ZnNi<sub>2</sub>Ba<sub>2</sub> [Immm]
functional: DFT-r2SCAN
average Bader volume of Ba: 29.2 Å3
average Bader volume of Ni: 23.5 Å3
average Bader volume of Zn: 22.1 Å3

AmK<sub>4</sub>P<sub>2</sub>S<sub>8</sub> [Ibam]
functional: r2SCAN+rVV10
average Bader volume of K: 21.3 Å3
average Bader volume of Am: 22.7 Å3
average Bader volume of P: 10.0 Å3
average Bader volume of S: 31.3 Å3

MgHfAgAu [F-43m]
functional: DFT-r2SCAN
average Bader volume of Mg: 5.8 Å3
average Bader volume of Hf: 14.7 Å3
average Bader volume of Ag: 23.7 Å3
average Bader volume of Au: 29.3 Å3

ordered HgTe<sub>0.8</sub>S<sub>0.2</sub> [R3m]
functional: r2SCAN+rVV10
average Bader volume of Hg: 29.1 Å3
average Bader volume of Te: 38.4 Å3
average Bader volume of S: 29.2 Å3

NpV2O6 [C2/m]
functional: r2SCAN+U
average Bader volume of Np: 16.6 Å3
average Bader volume of V: 6.8 Å3
average Bader volume of O: 12.6 Å3

Cs2TlIrBr6 [Fm-3m]
functional: r2SCAN+rVV10
average Bader volume of Cs: 40.3 Å3
average Bader volume of Tl: 27.3 Å3
average Bader volume of Ir: 16.5 Å3
average Bader volume of Br: 36.1 Å3

KBiSn2F8 [P2/m]
functional: r2SCAN+rVV10
average Bader volume of K: 18.4 Å3
average Bader volume of Bi: 16.6 Å3
average Bader volume of Sn: 20.8 Å3
average Bader volume of F: 14.6 Å3

Zr<sub>2</sub>Sc<sub>3</sub>CaN<sub>6</sub> [C2/m]
functional: DFT-r2SCAN
average Bader volume of Ca: 10.5 Å3
average Bader volume of Sc: 9.0 Å3
average Bader volume of Zr: 11.1 Å3
average Bader volume of N: 14.1 Å3